DFT results

formula & symmetry & system & functional & calculated energy band gap [eV] \\
\hline
V₄CuNi₃ & Fmm2, No. 42 & (001) biaxial strain, ε∥ = +1.5%, ε⊥ = 0 & DFT-PBEsol & 0.00 \\